Calculated properties

the hydrogen adatom on the (211) face of rhodium with a pre-existing adlayer of 2.2 2,4-pentanedionate ligands per nm² (1.78 nm² cell, acac: acetylacetonate) was studied in RPBE//rev-vdW-DF2 (remark: the same calculation in rev-vdW-DF2 missed its lab check on clean surfaces), where its energy of formation from H₂(g) equals -0.25 eV.
Within hybrid DFT (HSE06), the arsenic vacancy near the interface between HfO₂ and In-terminated InAs(001) (1.9 Å into the InAs from interface 1, the upper cation-terminated (001) face of InAs against HfO2, at a site bonded to 4 In, Fermi level at the VBM of InAs, against grey As) (remark: one site in one model; includes a wider rearrangement of the stack; not checked against measurements) is found to have an E^f (q = -2) of 4.60 eV.
Within DFT (r2SCAN), substitutional N on an O site near the amorphous Al₂O₃/amorphous InGa₃Zn₂O₈ interface (1.8 Å into the amorphous Al2O3 from interface 1, at a site bonded to 2 Al + 1 Ga, Fermi level at the VBM of amorphous InGa3Zn2O8, against N2 molecules and O2 molecules) (remark: one site in one model; includes a wider rearrangement of the stack; not converged with the cell's size; not checked against measurements) is found to have an E^f (q = +3) of 2.83 eV.
Al(CH3CH(CH2)CH3)I adsorbed on Al-terminated D023-ZrAl3(110) was studied in optB88-vdW//rev-vdW-DF2 (remark: the same calculation in rev-vdW-DF2 missed its lab check), where its energy of formation from Al(s), CH₄(g), HI(g) and H₂(g) equals -0.12 eV.
CF₃C(O)O adsorbed on Ir(111) with an F precoverage of 7.8 nm⁻² (1.03 nm² cell) was studied in rev-vdW-DF2 (remark: this method missed its lab check on clean surfaces), where its energy of formation from H₂O(g), CH₄(g), HF(g) and H₂(g) equals 3.56 eV and its adsorption energy penalty vs. the clean surface (positive = weaker binding) equals -0.20 eV.
Cu(P(CH3)3)Cp adsorbed on Al-terminated θ-CuAl2(001) precovered with 15.9 Al per nm² (1.83 nm² cell) was studied in optB88-vdW//rev-vdW-DF2 (remark: the same calculation in rev-vdW-DF2 missed its lab check on clean surfaces), where its formation energy (against Cu(P(CH3)3)Cp(g)) equals -2.09 eV and its adsorption energy penalty vs. the clean surface (positive = weaker binding) equals -0.16 eV.
Within r2SCAN+rVV10//rev-vdW-DF2, RuF adsorbed on Ru/Si-terminated CsCl-type RuSi(110) precovered with 14.4 Ru per nm² (0.97 nm² cell) (remark: the same calculation in rev-vdW-DF2 missed its lab check on clean surfaces; the surface itself rearranges; the program warned about an electronic state) is found to have a formation energy (reference species: Ru(s), HF(g), H₂(g)) of -1.26 eV and an adsorption energy penalty vs. the clean surface (positive = weaker binding) of -2.03 eV.
Mo at the Al site near the interface of a-Al₂O₃ on ML MoS₂ (2.9 Å into the amorphous Al2O3 from interface 1, at a site bonded to 4 O, Fermi level at the VBM of monolayer MoS2, against bcc Mo and fcc Al) was studied in r2SCAN+rVV10 (remark: one site in one model; not checked against measurements), where its E^f (q = +3) equals 1.84 eV and its E^f (q = +2) equals 1.75 eV.